crystal	space group	system	functional	remark	result
Cs₂Ba₂AsSb	P4mm, No. 99	-	r2SCAN meta-GGA	-	highest Γ-point phonon frequency of the simulation cell 120.9 cm⁻¹
CsInCl3	R-3	-	r2SCAN meta-GGA	-	highest Γ-point phonon frequency of the simulation cell 259.0 cm⁻¹
Sr₃PbS	Pm-3m, No. 221	-	DFT-LDA	-	highest Γ-point phonon frequency of the simulation cell 306.9 cm⁻¹
RbKTl₂Au₄Te₄	C2/m, No. 12	-	r2SCAN meta-GGA	-	highest Γ-point phonon frequency of the simulation cell 148.9 cm⁻¹; mixing enthalpy with respect to P-3m1 KTlAu₂Te₂ and P-3m1 RbTlAu₂Te₂ 1.561 meV/atom
CaCoAgGe₂	F222, No. 22	-	r2SCAN meta-GGA	doubtful	highest Γ-point phonon frequency of the simulation cell 238.7 cm⁻¹
BaCa₂SiO₅	P-42m, No. 111	-	rigid-ion Morse (force field)	-	highest Γ-point phonon frequency of the simulation cell 915.5 cm⁻¹
BaSr₂Mn₂O₈	R3m, No. 160	-	PET-OMat-S (machine-learned potential)	-	highest Γ-point phonon frequency of the simulation cell 854.1 cm⁻¹
LiVSeS₂	Cm, No. 8	-	HSE06 hybrid DFT	-	highest Γ-point phonon frequency of the simulation cell 528.4 cm⁻¹; mixing enthalpy with respect to Cm LiVSe₃ and Cm LiVS₃ -7.542 meV/atom
K₂NaAgO₂	P-4m2, No. 115	-	DFT (PBEsol)	-	highest Γ-point phonon frequency of the simulation cell 316.4 cm⁻¹; mixing enthalpy with respect to P4/nmm KNaO and P4/nmm KAgO 3.756 meV/atom
Cs₃KH₄	Cmmm, No. 65	-	r2SCAN meta-GGA	-	highest Γ-point phonon frequency of the simulation cell 762.2 cm⁻¹
SbS₂	C2/m, No. 12	-	r²SCAN+D3(BJ)	-	highest Γ-point phonon frequency of the simulation cell 478.0 cm⁻¹
KLi₃O₂	Pn-3m, No. 224	-	MACE-MPA-0 (machine-learned potential)	-	highest Γ-point phonon frequency of the simulation cell 526.3 cm⁻¹
KRb₃F₈	Immm, No. 71	-	DFT (PBEsol)	-	highest Γ-point phonon frequency of the simulation cell 424.9 cm⁻¹
CsK₂YNb₂O₈	P-3m1, No. 164	-	r²SCAN+D3(BJ)	-	highest Γ-point phonon frequency of the simulation cell 896.0 cm⁻¹
ZrO₂	C2/m, No. 12	-	HSE06 hybrid DFT	-	highest Γ-point phonon frequency of the simulation cell 822.2 cm⁻¹
Ba₂Ga₄Te₃Se₅	Pm, No. 6	-	HSE06 hybrid DFT	-	highest Γ-point phonon frequency of the simulation cell 273.6 cm⁻¹; mixing enthalpy with respect to Cccm BaGa₂Te₄ and Cccm BaGa₂Se₄ 11.59 meV/atom
GeSe₂	P-3m1, No. 164	-	r2SCAN meta-GGA	-	highest Γ-point phonon frequency of the simulation cell 295.9 cm⁻¹
Cs₂Rb₆Te₃Se	Fmm2, No. 42	-	HSE06 hybrid DFT	-	highest Γ-point phonon frequency of the simulation cell 90.47 cm⁻¹; mixing enthalpy with respect to P-4m2 CsRb₃Te₂ and P-4m2 CsRb₃Se₂ 4.397 meV/atom
BaSrMgB₂S₆	Cm, No. 8	-	DFT (PBEsol)	-	highest Γ-point phonon frequency of the simulation cell 860.3 cm⁻¹
MgPb₂SnSe₂S₂	P2/m, No. 10	-	r2SCAN meta-GGA	-	highest Γ-point phonon frequency of the simulation cell 224.4 cm⁻¹
Ba2ZrSnO6	Fm-3m	-	DFT-LDA	-	highest Γ-point phonon frequency of the simulation cell 793.9 cm⁻¹
Li₂HfO₃	C2/m, No. 12	-	DFT (PBEsol)	-	highest Γ-point phonon frequency of the simulation cell 649.7 cm⁻¹
tetragonal Cu₂HgI₄	-	-	DFT (PBEsol)	-	highest Γ-point phonon frequency of the simulation cell 149.7 cm⁻¹
Ca₂SnP₂	Cmc2₁, No. 36	-	PET-MAD-S 1.6 (machine-learned potential)	-	highest Γ-point phonon frequency of the simulation cell 311.3 cm⁻¹
VFe₅	P2/m, No. 10	-	PET-OMat-S (machine-learned potential)	-	highest Γ-point phonon frequency of the simulation cell 305.4 cm⁻¹
La₃P₂Se	C2/m, No. 12	-	SevenNet-0 (machine-learned potential)	-	highest Γ-point phonon frequency of the simulation cell 261.4 cm⁻¹
Rb₂Au₆SiGe	R3m, No. 160	-	SG4	-	highest Γ-point phonon frequency of the simulation cell 320.1 cm⁻¹
stannite Ag₂CoSnS₄	-	(100) biaxial strain, ε = -0.8%	HSE06 hybrid DFT	-	highest Γ-point phonon frequency of the simulation cell 358.6 cm⁻¹; maximum atom-resolved spin moment 2.588 Bohr magnetons; elastic strain energy 0.488 meV/atom; avg. in-plane stress (+ = tension) -0.417 GPa
double perovskite Ba₂ScSbO₆	-	-	r2SCAN meta-GGA	-	highest Γ-point phonon frequency of the simulation cell 748.2 cm⁻¹
LiCrO₂	Cmcm, No. 63	-	rigid-ion Morse (force field)	doubtful	highest Γ-point phonon frequency of the simulation cell 788.3 cm⁻¹
SrAlGaPo₄	I222, No. 23	-	DFT (PBEsol)	-	highest Γ-point phonon frequency of the simulation cell 278.6 cm⁻¹; mixing enthalpy with respect to I422 SrAl₂Po₄ and I422 SrGa₂Po₄ 2.022 meV/atom
SrSnO3	Cmcm	-	MACE-MPA-0 (machine-learned potential)	-	highest Γ-point phonon frequency of the simulation cell 649.0 cm⁻¹